Calculated properties

## (0001) facet of LaF3, ligand transfer F* + BCl3 → Cl* + BFCl2, which hands Cl to a top La atom (originally bonded to 9 F; already with 1 Cl in place of as many F), 1.33 nm^2 surface supercell
RPBE//r2SCAN+rVV10 results
remark: not checked against measurements
energy of the most strongly bound state found relative to the separated reactants: -0.55 eV

## WSi2 (space group I4/mmm), interstitial C, another low site, C next to 2 W and 4 Si, 1.61 Å from the nearest ideal W site
RPBE on rescaled r2SCAN geometries results
remark: not checked against measurements
energy above the r2SCAN ground-state configuration (C coordinated by 3 Si and 2 W, ZPE not included): 0.05 eV

## the reaction Al(N(CH3)2)2(Me-amd)* → Al(N(CH3)2)(Me-amd)* + N(CH3)2* on Al/Cu-terminated η2-CuAl(001) (axes b < c < a), Me-amd: N,N'-dimethylacetamidinate
RPBE//rev-vdW-DF2 results
remark: this method puts whole depositions too far uphill
reaction energy for separately adsorbed reactants and products: -0.03 eV

## gas-phase reaction Hf(CH3O)(MeCp)2(CH3) + SiH3NHSiH3 → Hf(N(SiH3)2)(CH3O)(MeCp)2 + CH4, second reactant: a molecular model of an imide bridge; surface modeled: silicon nitride
PW6B95-D3(BJ)//ωB97X-D3(BJ) results
remark: not checked against measurements
enthalpic barrier at 298 K from infinitely separated reactants along the singlet reaction path: 57.6 kJ mol⁻¹

## hydroxylated alpha-Al2O3 (0001) carrying 15.3 × 10¹⁴ bridging OH/cm², band of the bend of CH bonded to two C (mixed with the C-C stretch of CH bonded to two C; the highest in wavenumber of 9 such; one mode per cell) at the reacting site after the step O-H* + SiPh(OMe)3 → O-SiPh(OMe)2* + MeOH, supercell cross-section 1.4 nm²
r2SCAN+rVV10 results
remark: such values missed their lab check in r2SCAN+rVV10; the product may have lower forms
harmonic frequency: 1515 cm⁻¹
harmonic frequency ω of the deuterated analog (D for H): 1377 cm⁻¹

## Ru(0001), with a quarter layer of O in hcp hollows (2×2), band of the Ti-Cl stretch of Cl bonded to Ti (one mode per cell) at the reacting site after the step TiCl4 → TiCl3* + Cl*, 1.0 nm² cell
DFT-PBEsol results
remark: such values missed their lab check in r2SCAN+rVV10; the product may have lower forms
harmonic frequency: 432 cm⁻¹

## cadmium(II) telluride (space group F-43m, no. 216), Cu_i at the Te-terminated core of the 30° Shockley partial, Burgers vector 1/6⟨112⟩ on the (111) glide plane, line ∥ ⟨110⟩, lowest core energy found, defect spacing 18.5 Å along the line
HSE06 on r2SCAN geometries results
remark: the same calculation in r2SCAN missed its lab check in Si; includes the potential of a charged line, which depends on the cell
segregation energy to the dislocation with E_F at VBM + 0.82 eV, sign chosen so that positive means attraction: 1.23 eV
segregation energy to the dislocation with E_F at VBM + 1.46 eV, sign chosen so that positive means attraction: 1.23 eV

## a-InGaZnO (In:Ga:Zn = 2:1:3), O atom (bonded to 3 In and 1 Zn; 3.66 Å from the defect) at an O vacancy holding one H (charge -1; as H on metal; the missing O was bonded to 2 In, 1 Ga and 1 Zn; nearest metals In at 1.8 Å, In at 2.2 Å, Ga at 2.4 Å, Zn at 2.8 Å and Zn at 3.4 Å)
HSE06 on r2SCAN geometries results
remark: such values missed their lab check; a learned potential made the glass; it may ionize in a larger cell; metals trap two of the electrons, and in HSE06 such forms are almost never as stable as charge +1; includes a lasting rearrangement of the glass
¹⁷O quadrupolar coupling constant C_Q: 2.69 MHz

## gaseous Al(OiPr)2, name: diisopropoxoaluminium
binary-encounter-Bethe (BEB) theory on G0W0 levels//ωB97X-D3(BJ) results
remark: not checked against measurements
electron-impact TICS at 10 eV: 0.253 Å²
electron-impact TICS at 12 eV: 0.986 Å²
electron-impact TICS at 15 eV: 3.21 Å²
electron-impact TICS at 20 eV: 8.54 Å²
electron-impact TICS at 30 eV: 16.3 Å²
electron-impact TICS at 50 eV: 22.7 Å²

## gaseous Te(OH)(OtBu)⁺, doublet, cation of: (tert-butoxo)(hydroxo)tellurium
ωB97X-D3(BJ) results
Hirshfeld atomic charge of Te: 0.84 e
Hirshfeld charge of the hydroxo ligand: 0.00 e
Hirshfeld charge of the tert-butoxy group: 0.16 e
Te Hirshfeld spin population: 0.71
Hirshfeld ρ_s(OH ligand): 0.11
tert-butoxo ligand spin population (Hirshfeld analysis): 0.17

## a-Ta2O5 with 4.7 OH/nm², reaction O-Hf(NMe2)3* + H2O → O-Hf(NMe2)2(OH)* + HNMe2 (co-reactant's ligand exchange; following O-H* + Hf(NMe2)4 → O-Hf(NMe2)3* + HNMe2; the grafted Hf is bonded to one O and one OH of the surface), periodic surface cell, 1.27 nm²
HSE06-D3(BJ)//r2SCAN+rVV10 results
remark: not checked against measurements; one patch of a glass that a learned potential made; the starting surface has a lower form
adsorption energy of the reactant before it reacts (negative values mean binding): -0.66 eV

## Ge dangling bond backed by two Si and one Ge near the interface of SiO2 on relaxed Si0.75Ge0.25(001), 0.9 Å into the Si0.75Ge0.25 from interface 1, total charge 0, reaction: Ge• + HCl → Ge-Cl + H
HISS results
remark: one path at one site in one model; the released atom ends up bonded, not free; an end point may not be fully relaxed; more than one step, with one saddle converged; the path dips below its end; the products have a lower arrangement; not checked against measurements
activation energy of the reverse reaction: 0.70 eV

## the reaction Al(CH3CH(CH2)CH3)2(EtCp)* → Al(CH3CH(CH2)CH3)(EtCp)* + CH3CH(CH2)CH3* on Al/Ir-terminated IrAl(110)
harmonic transition-state theory on rev-vdW-DF2 results
remark: this method missed its lab check on barriers; an adsorbate's ring lies on the surface, and has nearly left its metal; only an estimate, as no saddle converged
log10 of the rate constant of the forward reaction in s⁻¹ at 200 °C: 7.5
log10 of the rate constant of the forward reaction in s⁻¹ at 300 °C: 8.6
log10 of the rate constant of the forward reaction in s⁻¹ at 400 °C: 9.3
common logarithm of the rate constant of the back reaction in s⁻¹ per site, at 300 °C and unit coverages: 4.1

## gaseous IrCp(CO)(NCMe), name: (acetonitrile)(carbonyl)(cyclopentadienyl)iridium
ωB97M-V without VV10//ωB97X-D3(BJ) results
remark: not checked against measurements
static electronic polarizability (α_xx + α_yy + α_zz)/3: 19.8 Å³

## a 2-atom Ru cluster on bare rutile TiO2(110), lowest form found, unreacted with the surface
rev-vdW-DF2 results
remark: the same calculation in r2SCAN+rVV10 missed its lab check; the intact adatom is only metastable; depends on the slab's thickness
−E_form per atom of the adsorbed cluster, relative to isolated adatoms (positive = stable): 0.97 eV
ΔE for detaching one adatom to infinite separation on the surface: 1.94 eV

## cubic SrTiO3 (space group Pm-3m), Au on Ti's site
G0W0 from r2SCAN + r2SCAN relaxation energies results
remark: spin-orbit coupling matters here, and is left out; less sure for a partly filled d or f shell; the host's gap is unsure; not converged with the cell's size; not checked against measurements
transition level (1−/3−) above E_v: 2.30 eV

## amorphous ZrF4, reaction Zr* + F* + Si(CH3)3(OCH3)(g) → Zr(OCH3)* + SiF(CH3)3(g) at a top Zr atom (originally bonded to 6 F), 1.39 nm² cell
HSE06-D3(BJ)//r2SCAN+rVV10 results
remark: not checked against measurements; one site of one small amorphous model
reaction energy of ligand uptake: -0.53 eV

## β-Si3N4(0001) with 6.0 NH2 and 6.0 NH per nm², etch step (*N)2(*NH)Si(NH2) + HF(g) → (*N)(*NH)SiF(NH2) + *NH (HF breaking the Si-N back bond (to *N)), 1.50 nm² cell
ωB97M-V//r2SCAN+rVV10 results
remark: not checked against measurements
reaction energy relative to the separated reactants: -0.01 eV
reaction energy from the separated reactants to the product, at the best site found: -0.28 eV

## a (100) superlattice of anatase TiO2 and GeO2, 2 and 2 cation planes in turn, stress-free, space group Pmna, the ideal anatase cell's axes
DFT (LDA) results
remark: the same calculation in PBEsol on the r2SCAN+rVV10 structure missed its lab check
ε_∞ along a: 5.22
optical dielectric constant along the b axis: 5.35
c-axis electronic dielectric constant: 5.21

## lone Co ad-atom on Al(110)
r2SCAN+rVV10 results
shortest interatomic distance to Al at the top of the lowest hopping barrier: 2.30 Å
perpendicular height at the transition state for the most favourable hop, referenced to the clean surface's highest atom: 0.59 Å
QTAIM (Bader) charge at the saddle point of the lowest-barrier hop: -2.09 e
abs(m_s) of the adatom from Hirshfeld partitioning, saddle point of the lowest-barrier hop: 1.27 Bohr magnetons

## interstitial-type Zn defect near the boundary of non-crystalline Al2O3 on non-crystalline InGaZn4O7, 5.5 Å into the amorphous Al2O3 from interface 1, bonded to 4 O at charge +2
TASK results
remark: one site in one model; shallow levels aren't counted; includes a wider rearrangement of the stack; the defect moves or rebonds away from this site
thermodynamically stable charge state for all Fermi levels in the gap of amorphous InGaZn4O7: 2 e

## dissociation of adsorbed AlH(CH3)2 into Al(CH3)2* and H* on Al-terminated RuAl(100) bearing 1.9 PF3 per nm², cell cross-section 1.07 nm^2
harmonic transition-state theory on rev-vdW-DF2 results
remark: this method missed its lab check on clean surfaces' barriers; it may split as it lands
log10 of the rate constant of the forward reaction in s⁻¹ at 200 °C: 4.4
log10 of the rate constant of the forward reaction in s⁻¹ at 300 °C: 6.1
log10 of the rate constant of the forward reaction in s⁻¹ at 400 °C: 7.2

## Ni (space group Fm-3m), B step (close-packed, with a triangular microfacet) on the (111) surface, unreconstructed, one layer high
LDA on rescaled PBEsol geometries results
remark: the same calculation in r2SCAN+rVV10 missed its lab check
formation energy per unit step length extrapolated to the non-interacting step limit from terrace widths between 4.9 and 13.4 Å: 182.2 meV/Å

## non-crystalline In-Zn oxide of metal composition In:Zn = 5:1, O atom (neighbours In at 2.10 Å (which has 5 O), In at 2.12 Å (5 O), In at 2.30 Å (6 O), In at 2.31 Å (5 O); 2.43 Å from the defect) at an O vacancy (charge 0; the missing O was bonded to 4 In; nearest metals In at 1.9 Å, In at 2.3 Å, In at 2.5 Å, In at 2.7 Å and Zn at 3.1 Å)
HSE06 on r2SCAN geometries results
remark: such values missed their lab check; a learned potential made the glass; it may ionize in a larger cell
¹⁷O quadrupolar coupling constant C_Q: 2.55 MHz
η_Q: 0.04